Calculated properties

r²SCAN run on Pd2RhNb [P4/mmm] finished: permittivity at 633 nm (ε1) = 10, permittivity at 633 nm (ε2) = 49
r²SCAN run on WFe5Al4 [P4/mmm] finished: mean Bader charge (W) = 0.13 e, mean Bader charge (Fe) = -1.22 e, mean Bader charge (Al) = 1.49 e